At the LDA level, NbTaZnSr₃O₉ (P3m1) (remark: doubtful: it includes the strain energy of another functional's geometry) shows an enthalpy of mixing ΔH_mix from the P3̄m1 end members Sr₃ZnTa₂O₉ and Sr₃ZnNb₂O₉ of -0.323 meV per atom.